Formula; Symmetry; Case; Theory; Remark; Result
LiGaTi2O6; R3; -; DFT-r2SCAN; -; computed VBM–CBM gap 3.8 eV
Ca3Sc4Bi4; Immm; -; DFT-r2SCAN; -; computed VBM–CBM gap 0.0 eV
Ag4Zn; P213; -; DFT-r2SCAN; -; "density ρ 9.82 g cm⁻³; energy relative to the most stable decomposition products 18 meV/atom; cohesion energy 2.59 eV per atom; N(EF) 0.31 per eV per atom"
MnB4; P21/c; (10-1) surface, no spin; DFT (LDA); -; surface energy σ 2.3 J/m^2
Zn2BeO3; Imm2; -; DFT-r2SCAN; -; "G 65 GPa; Young's modulus E 174 GPa"
Li2Th2Si3; Cmcm; -; DFT-r2SCAN; -; "reflectivity at 58.4 nm (TDDFT) 2.3 %; reflectivity at 30.4 nm (TDDFT) 0.65 %; TD-DFT optical penetration depth δp at λ = 58.4 nm 21.3 nm; TD-DFT optical penetration depth δp at λ = 30.4 nm 43.2 nm"
Cs3AsTe4; Pnma; (012) surface; r2SCAN+rVV10; -; surface energy σ 0.3 J/m^2
HgAl2GeAs4; I-42m; temperature: 300, grain: 50; Boltzmann equation in PET-MAD, on a structure that the potential relaxed and DFT didn't; -; "κC/(κP + κC) at room temperature (phonon BTE, ML potential) 1.05 %; four-phonon scattering rate normalized to the total rate for heat-carrying phonons at room temperature (BTE with MLP force constants) 13.5 %; κ-weighted median phonon MFP (MLIP, BTE, 300 K) 137.8 nm; MLIP lattice thermal conductivity in the a direction at room temperature from the phonon BTE 8.66 W/m-K; κL along b at room temperature (BTE, MLIP) 8.66 W/m-K; κL,c(300 K) from MLIP + phonon BTE 7.10 W/m-K"
Au2InSb; P-6m2; -; DFT-r2SCAN; -; line resistivity at 8 nm linewidth and 300 K (square cross-section, r2SCAN) 29.4 μΩ·cm
ordered Mg0.2Hg0.8S; I-4m2; -; DFT-HSE06; -; "computed smallest direct band-gap energy Eg,dir 0.96 eV; computed band gap with SOC 0.93 eV"
Sn8Ge; P1; temperature: 300; Boltzmann equation in PET-MAD, on a structure that the potential relaxed and DFT didn't; -; "average lattice thermal conductivity at room temperature from the Boltzmann transport equation with a machine-learned potential 6.83 W/m-K; phonon thermal conductivity in the direction of highest conductivity at room temperature from Boltzmann transport calculations with an ML potential 6.97 W/m-K; MLIP-BTE phonon thermal conductivity at room temperature, minimised over all directions 6.63 W/m-K; MLIP-based Boltzmann-transport lattice thermal conductivity anisotropy (highest/lowest direction) at room temperature 1.05; direction-averaged LTC in the isotopically pure limit at room temperature (MLP-based phonon BTE) 6.97 W/m-K; mode-averaged relative phonon linewidth ⟨Γ/ω⟩ (MLFF + BTE, 300 K) 0.93 %"
MnIr2Se4; Fd-3m; temperature: 300; Boltzmann equation in r2SCAN; without scattering by spins; "average κL (r2SCAN, 300 K) 17.9 W/m-K; lattice contribution to the thermal conductivity along the least conducting axis at room temperature, calculated by solving the BTE with the r²SCAN functional 17.90 W/m-K; max-to-min anisotropy ratio of the phonon thermal conductivity at room temperature from r²SCAN BTE calculations 1.00"